DFT results

NaIn2Ga in Pnma, No. 62
functional: r2SCAN+rVV10
K0: 39 GPa

CsCa2Cu9As5 in P-6m2, No. 187
functional: r²SCAN
net spin moment: 0.00 Bohr magnetons per atom

Ta2W2As in Imm2
functional: r²SCAN
K0: 234 GPa

Mg3PtSi4P8 in P-4, No. 81
functional: r²SCAN
E_f: -0.44 eV atom⁻¹